| crystal | system | functional | remark | O 1s core-level binding energy shift relative to the O average in the defect-free film [eV] |
|---|---|---|---|---|
| amorphous InGaZnO4 | O atom (of a hydroxyl; neighbours Ga at 1.89 Å (which has 5 O), In at 2.08 Å (5 O); H at 1.013 Å; 1.01 Å from the defect) at interstitial H (charge +1; as a hydroxyl; nearest metals Ga at 2.5 Å, In at 2.6 Å, In at 2.7 Å, In at 2.9 Å and Ga at 2.9 Å) | HSE06 ΔSCF on r2SCAN geometries | a learned potential made the glass; includes a lasting rearrangement of the glass; without the cell's charged background, about 0.2 eV higher per unit of positive charge | 1.01 |